Computed values

| crystal | symmetry | case | functional | density of states within about 0.4 eV of the Fermi energy [states/eV per atom] |
|---|---|---|---|---|
| AuPdPtMg | Pmmm | cadmium-for-magnesium substitution (CdMg), sublattice concentration 1/8 | HISS | 0.332 |